We ran PBEsol on Ta3W5 (space group I-4m2) (remark: without LO-TO splitting) and found that its highest Γ-point phonon frequency is 209 cm⁻¹.
When Ti₃NbMoSi₃ (titanium niobium molybdenum silicide) (space group No. 99) is calculated with HSE06, the enthalpy of formation is -0.39 eV atom⁻¹.
When the Ir-Pd-Cu-Al compound IrPdCuAl (space group No. 216) is calculated with LDA (remark: without LO-TO splitting), the highest Γ-point phonon frequency is 306 cm⁻¹.
When InGa₅Te₄ (indium gallium telluride) (space group No. 8) is calculated with MACE-MPA-0 (machine-learned potential), the atomic volume is 26.8 A^3/atom.
When In₄NP₃ (space group No. 160) is calculated with r²SCAN-L, the average DOS within approximately ±0.2 eV of the Fermi level is 0.053 states/eV per atom.
We ran PBEsol on K2H2IBr3 (space group P3m1) and found that its enthalpy of formation is -1.06 eV atom⁻¹.
We ran LDA (VWN) on KCuCl₂ (potassium copper chloride) (space group No. 166) and found that its calculated direct gap Eg,dir is 3.079 eV.
We ran PBEsol0 on LiZn₂ScSe₄ (lithium zinc scandium selenide) (space group No. 121) (0.5 GPa) and found that its calculated band gap is 3.88 eV.